{"formula": "amorphous WO3 (a proxy for native W oxide) versus amorphous SiO2 at OH surface densities of 4.1 and 4.1 nm⁻² respectively", "case": "initial uptake of HfCl4 with no inhibitor, gas-phase precursor at a pressure of 10 Pa", "xc": "transition-state theory on HSE06-D3(BJ)//r²SCAN+rVV10 (no better than guessing on published processes)", "remark": "r2SCAN+rVV10 missed its lab check on sticking probabilities; first steps on ideal surfaces, not a film's selectivity; one patch of a glass that a learned potential made; the slab has a lower form; this approach missed its lab check on selectivity", "log10(rate on oxidised W / rate on SiO2) at 150 °C": 0.0, "log10(rate on oxidised W / rate on SiO2) at 250 °C": 0.0, "log10(rate on oxidised W / rate on SiO2) at 350 °C": 0.0}